r2SCAN ΔSCF on r2SCAN+rVV10 geometries gives a surface Ru atom (bonded to 6 Al and 4 Ru, and to 3 C and Ru of the adsorbate; 0.4 Å above the adsorbate-free surface's top heavy atom) beside intact adsorbed Ru(EtCp)2 on clean RuAl(110) slab (coverage 1.00 per nm²) (remark: its lab check passed, but had no case like this; partly dissociated, with a bond stretched by over 18%; its calibration, in a metal, may not carry over; at best metastable, as a reacted form is lower) a Ru 3d5/2 binding energy (referenced to the Fermi level, calibrated to one measured line) of 279.46 eV.

rev-vdW-DF2 gives MoO₂(C₂H₄)Br on the (110) surface of molybdenum an internal C-H bond length of the adsorbate of 1.15 Å, an internal Mo-C bond length of the adsorbate of 2.38 Å, a d_C–C of the adsorbed species of 1.48 Å, an internal Mo-H bond length of the adsorbate of 2.11 Å and a r_max(Mo–O), adsorbate-internal bonds of 2.15 Å.

r2SCAN + a Boltzmann size-effect model gives ScRuSi in Pnma ((010) top surface, current along [100], single crystal with fully diffuse surfaces) (remark: not checked against measurements; its bulk resistivity comes from a calculation that missed its lab check) a 295 K resistivity of a square nanowire, 5 nm × 5 nm cross-section of 186 uOhm cm, a 295 K resistivity of a square nanowire, 10 nm × 10 nm cross-section of 158 uOhm cm and a 295 K resistivity of a square nanowire, 20 nm × 20 nm cross-section of 144 uOhm cm.

r2SCAN+rVV10 gives wurtzite AlN with Hf on 2.08% of the cation sites and C on 2.08% of the anion sites (stress-free, one quasi-random Al47HfCN47 cell) an effective coordination number of C of 4.0 and a mean bond distance of C to its bonded neighbours of 1.947 Å.

PBEsol + Boltzmann transport gives B19 IrMo in Pmma (remark: the same calculation in r2SCAN missed its lab check) an a-axis electron mean free path at 295 K, ρλ/ρ_ph of 6.55 nm, an EMFP at 295 K, ∥ b (ρλ product / phonon-limited resistivity) of 6.21 nm, a phonon-limited electron mean free path at 295 K along the c axis, calculated as ρλ divided by the phonon-limited resistivity of 8.05 nm, a current-weighted electron mean free path along the a axis at 295 K of 7.95 nm, an electron mean free path along [010], weighted by contribution to the current, at 295 K of 7.38 nm and a current-weighted electron MFP along c at 295 K of 8.72 nm.

r2SCAN ΔSCF on r2SCAN+rVV10 geometries predicts that a Xe atom (no bond to the surface) of reacted XeF2 (split into Xe (with no bond to the surface), F (on P) and F (on In)) on bare InP(110) (coverage 0.68 per nm²) (remark: not checked against measurements; other products may be lower) has a Xe 3d5/2 BE shift from Xe with 2 bonded F neighbors in XeF₂ vapor of -4.28 eV, an initial-state contribution to the Xe 3d5/2 core-level shift relative to Xe bonded to 2 F in gas-phase XeF₂ of -2.55 eV and a final-state contribution to the Xe 3d5/2 core-level shift relative to Xe bonded to 2 F in gas-phase XeF₂ of -1.73 eV.

scalar-relativistic r2SCAN gives an isolated Cu⁰–Zr⁰ atom pair (lowest electronic state found, spin-unrestricted) a total spin squared ⟨S²⟩ at an interatomic distance of 0.6 Å of 8.75, a total spin squared ⟨S²⟩ at an interatomic distance of 0.7 Å of 3.78, a total spin squared ⟨S²⟩ at an interatomic distance of 0.8 Å of 3.78, a total spin squared ⟨S²⟩ at an interatomic distance of 0.9 Å of 3.77, a total spin squared ⟨S²⟩ at an interatomic distance of 1 Å of 3.77 and a total spin squared ⟨S²⟩ at an interatomic distance of 1.1 Å of 3.77.

r2SCAN+rVV10//rev-vdW-DF2 predicts that the splitting of surface-bound MoOBr₄ into surface-bound MoBr₄ and one oxygen adatom on the (001) face of beta-Mo₂N terminated by molybdenum and nitrogen (remark: the same calculation in rev-vdW-DF2 missed its lab check; the path may rise further; a much lower path may exist; only an estimate, as no saddle converged; further bonds break past the saddle) has an E_TS − E_IS, with the adsorbed reactant as initial state of 1.54 eV and an apparent activation energy relative to the gas-phase reactant of -5.63 eV.

r2SCAN+rVV10 predicts that a freestanding Hf₀.₅Zr₀.₅O₂ membrane with (101) faces and 6 cation layers, derived from the tetragonal P42/nmc polymorph (indexed on a 3.6 × 3.6 × 5.2 Å cell, Hf and Zr in alternate planes, bare, doped with 1 Ge for Hf per 45 Å² cell, dopants in the second cation layer) (remark: not checked against measurements; the k-mesh can miss a band edge) has an ionisation energy I for the face near the dopant sites of 7.23 eV, an ionization energy (IE) on the side opposite the dopants of 7.15 eV, an electron affinity E_ea of the film face nearer the dopant atoms of 2.90 eV, an electron affinity (EA) at the face farther from the dopants of 2.82 eV and a calculated bandgap energy (counting any surface states) of 4.3 eV.

HSE06 gives interstitial H atom in the vicinity of the a-SiO₂/a-InGaZnO₄ interface (1.9 Å into the amorphous InGaZnO4 from interface 2, bonded to 1 O at charge +1, bonded to 1 Zn at charge -1) (remark: one site in one model; the H stays a proton, with its electrons on the stack's own atoms) a total spin magnetization in charge state 0 of 1 μB, a closest-neighbor bond length of the H atom, to O, charge state 0 of 0.974 Å, a q_IAO(H), charge state 0 of 0.34 e and a maximum Hirshfeld spin moment on a single atom (In), charge state 0 of 0.33 μB.

PBE0-D3(BJ)//ωB97X-D3(BJ) gives the gas-phase dissociative electron attachment e⁻ + iPrNH2 → CH3CH(CH2)NH2 + H⁻ (parent molecule: isopropylamine) (remark: not checked against measurements) a thermodynamic threshold (T = 0 K) of 3.59 eV.

HSE06-D3(BJ) on r2SCAN+rVV10 geometries gives an antiparallel bilayer of SnSe2 sliding from AbC AcB to AbC BaC stacking (under a vertical pressure of 1 GPa, sites lettered from the bottom, anions in capitals) (remark: not checked against measurements) a change in electrostatic potential difference across the slab (vacuum above minus vacuum below) of -46.4 mV and a switchable 2D sheet polarization (half the size of the change in dipole per area normal to the plane) of 0.205 pC/m.

ωB97X-D3(BJ) predicts that the gas-phase oxidative addition RhH(CO)3 + SiH2Cl2 → RhH(SiH2Cl)Cl(CO)3 has an interatomic distance of the former Si–Cl bond in the product of 2.80 Å, a BO_Mayer(Si–Cl) of the broken bond in the product of 0.17, a r(Rh–Si) for the bond formed in the product of 2.34 Å, a Mayer bond order (MBO) of the newly formed Rh–Si bond in the product of 0.79, a r(Rh–Cl) for the bond formed in the product of 2.36 Å and a Mayer bond order (MBO) of the newly formed Rh–Cl bond in the product of 0.79.

PBEsol + Landauer transport gives Ta impurity at the hcp Ru (10-12)[1-210] symmetric tilt GB (substituting for Ru, 1.46 solute atoms per nm²) (remark: the same calculation in r2SCAN missed its lab check on pure metals' clean boundaries; may not be converged) a ΔRA relative to the clean boundary of 0.006 fΩ m², a specific resistance of 0.550 fΩ m², a R̄ of 48.8 % and a conductance per area from the Landauer formula of 0.8876 ×10¹⁵ S/m².

ωB97M-V//ωB97X-D3(BJ) predicts that the gas-phase dissociation Si(iPr)F2⁻ → Si(iPr)F + F⁻ (remark: not checked against measurements) has a dissociation energy at 0 K of 3.52 eV.

ωB97X-D3(BJ) predicts that gaseous GaMe2(nBu)⁺ (doublet, cation of: butyldimethylgallium) has a shortest distance from the central gallium atom to a ligand carbon atom of 1.932 Å, a maximum Ga–C distance (central atom to ligand) of 2.310 Å, a smallest C–Ga–C valence angle of 103 degrees and a maximum C-Ga-C angle of 150 degrees.